DFT results

With r²SCAN+rVV10, we obtain for a surface O atom (bonded to H and 3 Al; 0.1 Å below the adsorbate-free surface's top heavy atom) beside reacted H2Se (split into HSe (on Al) and H (on O)) on Al2O3(0001) (α phase, clean surface) (θ = 0.73 nm⁻²) (remark: other products may be lower) a r(O-H) of 0.97 Å, a minimum bond distance r_min(O–Al) of 1.89 Å and a longest O–Al bond length of 2.07 Å.
Calculations on an O atom (in Cl3H2HfO3Ti; bonded to H and Hf; accepting an H bond from O) of the adsorbed product of the step Hf-O-H* + TiCl4 → Hf-O-TiCl3* + HCl (earlier: HfCl4 binds at O-H and loses Cl as HCl, then H2O replaces the grafted group's Cl with OH, releasing HCl (three times)) on α-cristobalite SiO2(101) surface with 4.9 single silanol groups per nm² (θ = 0.61 nm⁻²) with r²SCAN+rVV10 (remark: the product may have lower forms) yield a r(O-H) of 0.96 Å, a r(O-Hf) of 1.95 Å, a H···A distance as acceptor A in O–H···A of 1.86 Å and a height relative to the topmost heavy atom of the surface before adsorption of 1.6 Å.